DFT results

crystal  system  theory  remark  stable charge with the Fermi level at the VBM of 4H-SiC [e]  stable charge with the Fermi level at the CBM of 4H-SiC [e]
C interstitial near the SiO₂/4H-SiC(11-20) interface  0.8 Å into the amorphous SiO2 from interface 1, bonded to 1 C + 1 O at charge +2, bonded to 1 C + 1 O + 1 Si at charge 0  r2SCAN meta-GGA  one site in one model; shallow levels aren't counted  2  0.00